DFT results

We ran DFT (r2SCAN) on CoMnSn₄ in P4/mcc, #124 and found that its crystallographic density Dx is 8.17 g/cc, its E_hull (compound itself excluded from the hull) is 126 meV per atom, its crystal binding energy relative to isolated atoms is 3.44 eV per atom and its DOS at the Fermi level is 0.40 per eV per atom.
When Cu₂Ni₂O₅ in Pna2₁, #33 is calculated with r²SCAN+U, the crystallographic density Dx is 6.04 g/cc and the E_hull (compound itself excluded from the hull) is -3 meV per atom.
When AgAuCs₂ in Fm3̄m, #225 is calculated with DFT (r2SCAN), the formation energy is -0.13 eV per atom.
When Ba₂CuSb in Fm3̄m, #225 is calculated with r²SCAN+rVV10, the crystallographic density Dx is 5.59 g/cc, the E_hull (compound itself excluded from the hull) is 173 meV per atom and the crystal binding energy relative to isolated atoms is 3.52 eV per atom.
We ran r²SCAN+rVV10 on InNbF8 in P1 and found that its net magnetic moment μ is 0.00 μ_B/atom.
When the (110) surface of WFe3C in P4/mmm is calculated with DFT (r2SCAN), the work function is 4.78 eV.
When LaPtSb in F4̄3m, #216 is calculated with the relaxation of a second structure type (r²SCAN), the ΔEg (DFT, original → ZrBeSi-type structure) is -0.32 eV and the volume difference of the ZrBeSi-type polymorph relative to the original structure is -4.1 %.
We ran DFT (r2SCAN) on GeMoO₄(2̄21) surface in P1̄, #2 and found that its E_surf is 1.45 J/m^2.
We ran DFT (r2SCAN) on CCo₂Mn₂ in P4/mmm, #123 and found that its atomic volume is 11.2 Å³ per atom.
When L21 Fe₂GeV is calculated with DFT-PBEsol, the crystallographic density Dx is 8.60 g/cc, the E_hull (compound itself excluded from the hull) is 8 meV per atom and the DOS at the Fermi level is 0.60 per eV per atom.
We ran DFT (r2SCAN) on GaInN₄Zn₃ in P1, #1 and found that its atomic volume is 13.1 Å³ per atom.
We ran r²SCAN linear response on barium cuprate in Cmcm, #63 and found that its spin-wave bandwidth (linear response) is 459 meV, its Curie-Weiss temperature from linear response is -354 K and its mean-field Néel temperature T_N from linear-response theory is 450 K.
When LiNd₂O₆Os(011) surface in P2₁/c, #14 is calculated with DFT (r2SCAN) (remark: may be polar), the E_surf is 1.24 J/m^2.
We ran DFT-PBEsol on CrTiN2 in R-3m and found that its crystallographic density Dx is 6.00 g/cc, its E_hull (compound itself excluded from the hull) is 93 meV per atom and its DOS at the Fermi level is 0.27 per eV per atom.
When Ba2CaMnSe4 in Pnma is calculated with DFT (r2SCAN), the atomic volume is 29.8 Å³ per atom.
We ran r²SCAN+rVV10 on strontium iodide(310) surface in Pbca, #61 and found that its E_surf is 0.32 J/m^2.